Relaxed structures from a DFT study of the reaction C6H4N3* + H* → benzotriazole at a full inhibitor layer of benzotriazole (bound by benzotriazole + OH* → C6H4N3* + H2O; 4.2 per nm²) on amorphous HfO2 with 6.7 OH per nm²

They can include metastable forms and reference structures, such as a clean host or a free molecule. Learned potentials proposed many of the starting structures, and made any amorphous part.

A slab (C24H24Hf28N12O58), relaxed in r2SCAN+rVV10 with the first 49 atoms held:
146
Lattice="11.0452 0 0 -0.3012 10.8186 0 0 0 32.5" pbc="T T F"
H 3.936 6.808 6
O 4.147 7.473 6.655
H 0.503 1.544 7.021
H 2.618 3.776 7.005
O 1.034 0.885 7.479
O 1.971 3.436 7.627
H 6.892 8.544 7.691
O 1.544 9.102 7.869
O 9.528 8.735 8.066
Hf 3.057 7.979 8.209
H 4.377 10.627 8.22
O 2.018 6.307 8.3
O 4.565 9.685 8.312
O 6.901 8.257 8.61
Hf -0.088 9.996 8.559
O 10.165 4.413 8.75
Hf 2.333 1.742 8.914
O 4.261 1.958 8.916
Hf 1.026 4.792 8.981
H 6.879 6.044 8.958
O 9.872 0.572 9.287
O 6.962 5.309 9.578
O 7.571 2.533 9.751
Hf 8.725 8.243 9.782
O 1.72 0.124 9.932
Hf 5.617 9.168 10.042
O 1.548 3.061 10.13
Hf 8.717 4.309 10.109
O 3.958 7.954 10.117
Hf 5.618 2.347 10.356
O 9.403 6.454 10.389
O 10.53 9.066 10.431
O 5.564 0.263 10.567
Hf 8.797 1.012 10.78
O 7.66 9.826 10.836
O 0.983 5.385 10.872
O 5.046 4.194 10.951
O 6.887 7.56 10.973
O 9.74 2.813 11.216
Hf 6.206 5.764 11.69
O 1.466 8.172 11.661
Hf 0.733 10.249 11.7
Hf -0.152 6.857 11.828
Hf 0.517 3.438 11.92
O 7.726 4.499 11.956
O 4.279 2.079 12.061
O 6.846 1.814 12.203
Hf 3.387 7.977 12.179
O 5.192 9.052 12.168
O 9.908 0.155 12.274
O 0.983 1.439 12.304
O 4.198 6.114 12.316
O 2.831 10.208 12.54
O 10.332 5.051 12.638
Hf 5.148 0.314 12.667
Hf 7.385 8.716 12.722
Hf 4.037 3.982 12.827
O 9.377 8.057 12.796
O 2.127 3.896 13.183
O 6.737 6.899 13.397
O 6.647 10.432 13.534
Hf 7.439 3.139 13.63
O 0.418 9.861 13.663
Hf 10.764 1.043 13.947
O 5.78 4.38 13.874
O 0.43 6.895 13.956
O -0.014 3.097 14.07
O 2.938 8.16 14.169
O 8.847 1.775 14.255
O 4.351 0.357 14.621
Hf 2.264 10.058 14.612
O 8.318 4.76 14.661
Hf 10.364 5.088 14.657
Hf 10.204 8.578 14.749
O 3.918 3.117 14.915
O 7.941 8.717 14.882
O 1.582 1.078 15.001
O 3.539 5.813 14.982
Hf 7.945 0.172 15.125
O 6.531 1.807 15.119
Hf 1.823 3.101 15.211
Hf 7.633 6.634 15.157
O 9.622 10.528 15.337
Hf 1.955 6.905 15.504
O 1.109 4.996 15.583
O 9.596 6.803 15.678
O 0.91 8.694 15.838
Hf 4.908 4.912 15.931
Hf 4.751 1.631 16.153
O 6.255 6.224 16.416
N 3.374 9.558 16.523
N 10.079 3.686 16.553
N 0.039 2.809 16.723
O 2.938 2.529 16.992
O 5.622 3.34 17.121
N 3.253 8.446 17.19
N 6.926 10.672 17.178
H 6.581 3.316 17.254
N 3.461 10.646 17.293
N 9.171 3.627 17.493
H 8.838 8.506 17.507
N 2.393 5.881 17.555
N 6.339 0.753 17.676
H 2.482 2.227 17.784
N 3.586 5.282 17.78
C 10.806 2.127 17.86
H 1.259 0.562 18.056
C 7.374 9.946 18.242
C 9.606 2.674 18.37
C 8.293 8.899 18.355
C 0.414 1.07 18.505
N 1.504 5.655 18.471
C 3.26 8.794 18.516
C 3.339 10.203 18.575
N 6.209 0.669 18.963
C 3.447 4.645 18.983
C 2.116 4.866 19.401
C 6.707 10.463 19.372
H 5.356 3.739 19.482
C 9.087 2.249 19.598
C 8.48 8.371 19.615
C 10.936 0.663 19.715
H 3.238 6.967 19.699
H 9.175 7.549 19.738
C 3.218 8.044 19.7
C 3.565 0.086 19.782
H 3.608 1.166 19.812
C 4.334 3.915 19.783
H 8.177 2.677 20
C 9.784 1.263 20.267
H 0.069 10.67 20.25
C 1.618 4.336 20.596
C 6.903 9.917 20.645
C 7.789 8.865 20.743
H 0.586 4.492 20.884
C 3.158 8.74 20.885
C 3.151 10.152 20.927
C 3.838 3.418 20.972
H 9.42 0.907 21.223
C 2.497 3.608 21.37
H 6.372 10.306 21.504
H 4.5 2.849 21.615
H 7.964 8.401 21.706
H 3.111 8.187 21.816
H 3.073 10.652 21.886
H 2.158 3.175 22.304
